Simulation summary

[HSE06 hybrid DFT] tetragonal Rb₂CrF₅ in P4/mmm, no. 123, +4.5% equibiaxial strain in (001): maximum zone-centre phonon frequency ω_max of the modelled cell = 617.9 cm⁻¹, maximum local spin moment = 2.570 μB, energy relative to the unstrained structure = 9.891 meV per atom, average in-plane normal stress (+ tensile, − compressive) = 1.671 GPa
[HSE06 hybrid DFT] triclinic GaS₂ in P1, no. 1 (remark: doubtful): maximum zone-centre phonon frequency ω_max of the modelled cell = 517.7 cm⁻¹
[DFT (PBEsol)] tetragonal ordered Cd₀.₂₅Hg₀.₇₅Te in I-42m, no. 121: maximum zone-centre phonon frequency ω_max of the modelled cell = 149.6 cm⁻¹
[DFT-LDA] orthorhombic ordered Cs₂ZnSn₀.₅Si₀.₅ in Amm2, no. 38: maximum zone-centre phonon frequency ω_max of the modelled cell = 346.3 cm⁻¹
[EAM (force field)] tetragonal Zr₂Ta₂AgAu in P4mm, no. 99 (remark: doubtful: it relaxed to a cell whose proportions differ from the given one's by over 8%): maximum zone-centre phonon frequency ω_max of the modelled cell = 179.7 cm⁻¹, formation energy referenced to the P4/nmm phases of ZrTaAg and ZrTaAu = -4.533 meV per atom
[PET-MAD-S 1.6 (machine-learned potential)] rhombohedral Sr₂Pt₃Zn in R-3m, no. 166: maximum zone-centre phonon frequency ω_max of the modelled cell = 195.5 cm⁻¹
[r2SCAN+D3(BJ)] triclinic ordered InTe₀.₅Se₀.₅ in P1, no. 1: maximum zone-centre phonon frequency ω_max of the modelled cell = 208.1 cm⁻¹, formation energy referenced to the C2/m phases of InSe and InTe = 12.63 meV per atom
[HSE06 hybrid DFT] tetragonal ordered Mg₀.₅Cd₀.₅Se in I-42d, no. 122: maximum zone-centre phonon frequency ω_max of the modelled cell = 288.6 cm⁻¹
[r2SCAN meta-GGA] rhombohedral ordered Sn₀.₆Si₀.₃Ge₀.₁ in R3m, no. 160: maximum zone-centre phonon frequency ω_max of the modelled cell = 360.7 cm⁻¹, formation energy referenced to the R3m phases of Sn₃Ge₂ and Sn₃Si₂ = 5.616 meV per atom
[r2SCAN meta-GGA] LiCuGa2SeS3 in Cm: maximum zone-centre phonon frequency ω_max of the modelled cell = 420.5 cm⁻¹, formation energy referenced to the I-42m phases of LiCuGa₂Se₄ and LiCuGa₂S₄ = 3.720 meV per atom
[MACE-MPA-0 (machine-learned potential)] SrPdAs in I41md: maximum zone-centre phonon frequency ω_max of the modelled cell = 181.4 cm⁻¹
[HSE06 hybrid DFT] monoclinic BaSrCdSb₂ in Cm, no. 8: maximum zone-centre phonon frequency ω_max of the modelled cell = 143.4 cm⁻¹, formation energy referenced to the Cmc21 phases of Ba₂CdSb₂ and Sr₂CdSb₂ = 4.846 meV per atom
[HSE06 hybrid DFT] orthorhombic ordered Al₀.₂₅Ga₀.₇₅N in Amm2, no. 38: maximum zone-centre phonon frequency ω_max of the modelled cell = 780.3 cm⁻¹, formation energy referenced to the P42/mnm phases of GaN and AlN = 4.922 meV per atom
[r2SCAN meta-GGA] Ag3SbS2TeSe in P1: maximum zone-centre phonon frequency ω_max of the modelled cell = 327.6 cm⁻¹, formation energy referenced to the C2 phases of Ag₃SbS₂Se₂ and Ag₃SbS₂Te₂ = 2.426 meV per atom
[PET-OMat-S (machine-learned potential)] orthorhombic ordered LaRu₂Si₀.₅Ge₁.₅N in Amm2, no. 38: maximum zone-centre phonon frequency ω_max of the modelled cell = 848.8 cm⁻¹
[rVV10] monoclinic ZrSeS in Cm, no. 8: maximum zone-centre phonon frequency ω_max of the modelled cell = 306.8 cm⁻¹, formation energy referenced to the P63mc phases of ZrS₂ and ZrSe₂ = 3.929 meV per atom